formula	symmetry	system	method	calculated electronic band gap [eV]
intermetallic Y₂Pd₂In	P4/mbm, no. 127	(100) surface, 11.5 Å slab	DFT-HSE06	0.00
ZnCd4S4Se	P1	-	DFT-HSE06	2.12